DFT results

Formula & Symmetry & Case & Method & Remark & WF [eV] \\
\hline
YB$_{2}$C & No. 55 & (100) face, 13.4 Å thick film & HSE06 & - & 2.97 \\
FeIr$_{5}$ & No. 8 & (010) face, 8.1 Å thick film & HSE06 & - & 4.69 \\
TaNb$_{2}$Mo$_{5}$ & No. 139 & (100) face, 6.7 Å thick film & LDA & - & 4.48 \\
LaAuAs & No. 156 & (11$\bar{2}$0) face, 6.6 Å thick film & r²SCAN & - & 3.54 \\
MnPdTe$_{2}$ & No. 160 & two-dimensional crystal, 1 ML & LDA & doubtful & 4.98 \\
MnSeTe & P3m1 & sheet, 3 layers & LDA & doubtful & 4.72 \\
V$_{2}$W$_{5}$ & No. 12 & (001) face, 13.7 Å thick film & r²SCAN & - & 3.92 \\
La$_{2}$CoPtGe$_{4}$ & No. 38 & (110) face, 7.6 Å thick film & GGA-PBEsol & - & 3.80 \\
ZrRhAs & No. 189 & (10$\bar{1}$0) face, 5.7 Å thick film & GGA-PBEsol & doubtful: the cells may differ in a second way, such as a distortion that only some of them made, so their differences needn't come from the stated change & 3.72 \\
La$_{4}$AuAg$_{2}$Ga & No. 166 & (11$\bar{2}$0) face, 7.9 Å thick film & r2SCAN+SOC & - & 3.10 \\
Nb$_{2}$MoGa$_{2}$ & No. 127 & (100) face, 10.1 Å thick film & r2SCAN+SOC & - & 4.29 \\
AlB2P2As & - & (100) film, about 9 Å thick (on the ordered crystal's own axes) & r²SCAN & - & 4.97 \\
Y$_{2}$Rh$_{2}$Zn & No. 71 & (010) face, 5.8 Å thick film & GGA-PBEsol & - & 3.64 \\
IrNiO4 & I41md & (110) surface, 6.6 Å film & GGA-PBEsol & - & 6.53 \\
AuAsTe & No. 12 & (001) face, 11.8 Å thick film & WC & - & 4.70 \\
Co4Al5Si & C2/m & (010) surface, 4.0 Å film & GGA-PBEsol & - & 4.62 \\
WIrRh & No. 11 & (010) face, 10.8 Å thick film & HSE06 & - & 5.12 \\
TaRh$_{2}$ & No. 62 & (001) face, 8.2 Å thick film & GGA-PBEsol & - & 4.16 \\
RuRhCoAl & No. 156 & (11$\bar{2}$0) face, 6.8 Å thick film & r2SCAN+rVV10 & - & 4.46 \\
Ca$_{3}$Pd$_{2}$In$_{3}$Ge & No. 189 & (10$\bar{1}$0) face, 19.7 Å thick film & HSE12s & - & 3.03 \\
Sc$_{3}$Pt$_{2}$In & No. 123 & (101) face, 12.6 Å thick film & r²SCAN & - & 3.77 \\
HfTiMoPd & No. 99 & (110) face, 9.1 Å thick film & HSE06 & - & 4.12 \\
EuZn$_{2}$Sn$_{2}$ & No. 129 & (100) face, 9.1 Å thick film & HISS & doubtful & 4.08 \\
TaPt & - & (110)-cut slab, thickness ≈ 9 Å, indexed as {11-22} in the underlying hexagonal cell & SOGGA & - & 4.45 \\
Ti$_{3}$Zn$_{2}$N & No. 213 & (001) face, 6.8 Å thick film & r²SCAN & - & 3.75 \\
Ba$_{8}$Au$_{2}$P & No. 12 & (110) face, 15.9 Å thick film & HSE06 & - & 2.25 \\
TiMo$_{2}$Al$_{2}$ & - & (100)-cut slab, thickness ≈ 10 Å, indices referred to the ordered cell & optB88-vdW & - & 4.05 \\
Ti$_{4}$Al$_{3}$ & - & (0001)-cut slab, thickness ≈ 11 Å & r²SCAN & doubtful: the cells may be in different spin or electronic states, so their differences needn't come from the stated change & 4.33 \\
Ca$_{5}$Ag$_{4}$Zn & No. 123 & (101) face, 10.7 Å thick film & HSE06 & - & 3.18 \\
VSn$_{2}$Se$_{6}$ & No. 148 & two-dimensional crystal, 2-layer-thick film & r2SCAN+D3(BJ) & doubtful & 5.86 \\
MnSeF & No. 156 & two-dimensional crystal, 2-layer-thick film & r²SCAN & doubtful & 5.59 \\
RhPt$_{4}$ & - & (110)-cut slab, thickness ≈ 9 Å, indexed as {210} in the underlying cubic cell & HSE06 & - & 5.40 \\